Computed values

According to PET-OMAD-S (machine-learned potential), CuAsO2 in P3m1 (at 4 GPa) has an average volume per atom of 13 Å^3/atom.
At the MACE-MPA-0 (machine-learned potential) level, HfPbGeSiO8 in P2 shows an average volume per atom of 11 Å^3/atom.